Computed values

HF2⁻-mediated Si–O cleavage of Si(OH)3-OGe(OH)3, a cluster model of oxidized SiGe, in aqueous solution (3 additional explicit water molecules, 1 M etchant, associative mechanism) was studied in LC-ωPBE-D3(BJ)/SMD//B3LYP-D4 (remark: this method missed its lab check), where its free energy of the pre-reaction complex with respect to the isolated reactants at 25 °C equals 5.3 kJ mol⁻¹, its G_rel of the Si–F bond-forming, H-transfer transition state TS1 (25 °C, zero at separated reactants) equals 50.7 kJ mol⁻¹, its ΔG(INT1, adduct) at 25 °C relative to separated reactants equals 22.9 kJ mol⁻¹, its Gibbs energy ΔG of transition state 2 (transfer of hydrogen) relative to the infinitely separated reactants at 25 °C equals 36.8 kJ mol⁻¹, its Gibbs free energy change from the separated reactants to the second intermediate, an adduct, at 25 °C equals 36.0 kJ mol⁻¹ and its free energy at 25 °C of the third activated complex (cleavage of the Si-O bond) with the separated reactants taken as zero equals 38.7 kJ mol⁻¹. the aqueous cleavage of the Si-N bond of Si(NHSiH3)(OH)2-NHSiH3 (a cluster model of silicon nitride) by F⁻ (3 further explicit waters, etchant at 1 mol/L, associative path) was studied in ωB97M-V/SMD//B3LYP-D4 (remark: this method missed its lab check), where its free energy of the pre-reaction complex with respect to the isolated reactants at 25 °C equals 22.0 kJ mol⁻¹, its Gibbs free energy change at 25 °C from the separated reactants to transition state 1 (Si-F bond-forming step) equals 45.5 kJ mol⁻¹, its ΔG(INT1, adduct) at 25 °C relative to separated reactants equals 30.7 kJ mol⁻¹, its Gibbs free energy change from the separated reactants to the second intermediate, an adduct, at 25 °C equals 59.0 kJ mol⁻¹, its relative Gibbs energy of TS3 (Si-N scission and H transfer, 25 °C, separated reactants = 0) equals 64.8 kJ mol⁻¹ and its relative Gibbs energy of the post-reaction complex (25 °C, separated reactants as zero) equals 5.9 kJ mol⁻¹. the reaction of the OH⁻ anion with Si(OH)3–NHCH3 (model compound for SiCN) that cleaves the Si–N linkage in water (3 additional explicit water molecules, 1 M etchant, associative mechanism) was studied in ωB97M-V/C-PCM//B3LYP-D4 (remark: this method missed its lab check), where its free energy of the pre-reaction complex with respect to the isolated reactants at 25 °C equals -7.2 kJ mol⁻¹, its G_rel of the Si–O bond-forming, H-transfer transition state TS1 (25 °C, zero at separated reactants) equals 42.9 kJ mol⁻¹, its ΔG(INT1, adduct) at 25 °C relative to separated reactants equals 22.5 kJ mol⁻¹, its Gibbs energy ΔG of transition state 2 (transfer of hydrogen) relative to the infinitely separated reactants at 25 °C equals 28.1 kJ mol⁻¹, its Gibbs free energy change from the separated reactants to the second intermediate, an adduct, at 25 °C equals 1.6 kJ mol⁻¹ and its G(INT3, adduct) − G(separated reactants) at 25 °C equals -10.6 kJ mol⁻¹. the aqueous cleavage of the Sn-N bond of Sn(OH)3-NHSn(OH)3 (a cluster model of the oxidised surface of a nitride of Sn) by OH⁻ (3 further explicit waters, etchant at 1 mol/L, hydrolysis) was studied in ωB97M-V/C-PCM//B3LYP-D4 (remark: this method missed its lab check; includes the metal's uptake of water; the metal may hold too few waters; forms with a further bridge, which can be much lower, were left out), where its free energy of the pre-reaction complex with respect to the isolated reactants at 25 °C equals -155.6 kJ mol⁻¹, its transition-state Gibbs energy with respect to the separated reactants (Sn–N scission, 25 °C) equals -101.4 kJ mol⁻¹ and its relative Gibbs energy of the post-reaction complex (25 °C, separated reactants as zero) equals -149.2 kJ mol⁻¹.